[LAK on r2SCAN geometries] MgZnO2 (Pmc2₁) with 6.25% Hf substitution for Zn (1.3×10²¹ cm⁻³), ordered alloy, periodic array of neutral dopants, at the undoped r2SCAN lattice, no spin-orbit coupling (remark: not checked against measurements): mean energy of the Hf d level in the conduction band (above the valence band edge) = 6.34 eV, bottom of the Hf d level in the conduction band (above the valence band edge) = 5.87 eV, top of the Hf d level in the conduction band (above the valence band edge) = 6.89 eV, filling of the Hf d level in the conduction band = 0.0 %, share on Hf of the Hf d level in the conduction band = 48 %
[TASK on r2SCAN geometries] MgZnO2 (Pmc2₁) with 6.25% Hf substitution for Mg (1.3×10²¹ cm⁻³), ordered alloy, periodic array of neutral dopants, at the undoped r2SCAN lattice, no spin-orbit coupling (remark: not checked against measurements): mean energy of the Hf d level in the conduction band (above the valence band edge) = 6.66 eV, bottom of the Hf d level in the conduction band (above the valence band edge) = 6.08 eV, top of the Hf d level in the conduction band (above the valence band edge) = 8.19 eV, filling of the Hf d level in the conduction band = 0.0 %, share on Hf of the Hf d level in the conduction band = 53 %